crystal, symmetry, method, result
Cr3AlC2, P63/mmc, PBEsol+DMFT at 600 K with a fixed double counting, magnetic-ion contribution to the states at the poorer edge of the DMFT gap (0 if there is no gap or a wide band sets it) 0.00 %
Pb6S5, C2/m, HSE06 with spin-orbit coupling, calculated electronic band gap 0.00 eV
ThBC, P4122, r2SCAN meta-GGA, total magnetic moment per atom 0.00 μB per atom
molybdenum nickel boride (Mo2NiB2), Immm, r2SCAN meta-GGA, bulk modulus 315 GPa